Simulation summary

| formula | space group | system | functional | remark | result |
|---|---|---|---|---|---|
| InAgAs2 | P2/m, no. 10 | - | PBEsol | without LO-TO splitting | ω_max(Γ) 217 cm⁻¹ |
| HgCdTe2 | P3m1 | - | vdW-DF3-opt1 | - | near-Fermi-level density of states (DOS, window half-width ≈ 0.2 eV) 0.540 states/eV per atom |
| Ca3NbN3 | Cmcm | - | PBEsol | - | formation enthalpy -1.1 eV atom⁻¹ |
| velikite (Cu2HgSnS4) | - | +1% uniaxial strain along [110] | r2SCAN | - | strain averaged over the two transverse directions -0.326 % |
| VRuAuZn | F-43m, no. 216 | - | optB88-vdW+SOC | - | near-Fermi-level density of states (DOS, window half-width ≈ 0.2 eV) 1.149 states/eV per atom; largest local magnetic moment (spin contribution) 1.109 μB; largest magnitude of the atomic orbital moment μ_L 0.023 μB |
| NaIrS2 | P3m1 | - | DSH | - | computed VBM–CBM gap 2.5 eV |
| ordered Ba3In0.5Ga0.5O5 | I-42m, no. 121 | +3% biaxial strain in the (001) plane | CHGNet 0.3.0 (machine-learned potential) | - | cell volume per atom 19 Å^3/atom |
| CsScCdBr6 | P312, no. 149 | - | HSE06 | - | formation enthalpy -1.7 eV atom⁻¹ |